Sr2Pd6ZnSi (C2/m) by r²SCAN → spectral reflectance R(λ) at 450 nm 53 %, spectral reflectance R(λ) at 550 nm 51 %, spectral reflectance R(λ) at 633 nm 52 %, spectral reflectance R(λ) at 650 nm 51 %
WMnFe₄ intermetallic (F4̄3m) by r²SCAN → spectral reflectance R(λ) at 450 nm 55 %, spectral reflectance R(λ) at 550 nm 62 %, spectral reflectance R(λ) at 633 nm 61 %, spectral reflectance R(λ) at 650 nm 61 %
V₂CoPd intermetallic (P4/mmm) by r²SCAN → spectral reflectance R(λ) at 450 nm 59 %, spectral reflectance R(λ) at 550 nm 60 %, spectral reflectance R(λ) at 633 nm 61 %, spectral reflectance R(λ) at 650 nm 61 %
Ca2SnBi4 (I4/mmm) by r2SCAN+rVV10 → spectral reflectance R(λ) at 450 nm 63 %, spectral reflectance R(λ) at 550 nm 73 %, spectral reflectance R(λ) at 633 nm 77 %, spectral reflectance R(λ) at 650 nm 77 %
yttrium bismuth arsenide Y₃Bi₂As (P3̄m1) by r2SCAN+rVV10 → spectral reflectance R(λ) at 450 nm 39 %, spectral reflectance R(λ) at 550 nm 41 %, spectral reflectance R(λ) at 633 nm 42 %, spectral reflectance R(λ) at 650 nm 41 %
Ca₂Au₃GaAl₄ intermetallic (P4̄m2) by r²SCAN → spectral reflectance R(λ) at 450 nm 54 %, spectral reflectance R(λ) at 550 nm 65 %, spectral reflectance R(λ) at 633 nm 68 %, spectral reflectance R(λ) at 650 nm 67 %
TiPd₄Al₃ intermetallic (R3̄m) by r²SCAN → spectral reflectance R(λ) at 450 nm 45 %, spectral reflectance R(λ) at 550 nm 54 %, spectral reflectance R(λ) at 633 nm 61 %, spectral reflectance R(λ) at 650 nm 61 %
Y2NiSi3 (Fmmm) by r²SCAN → spectral reflectance R(λ) at 450 nm 43 %, spectral reflectance R(λ) at 550 nm 44 %, spectral reflectance R(λ) at 633 nm 51 %, spectral reflectance R(λ) at 650 nm 51 %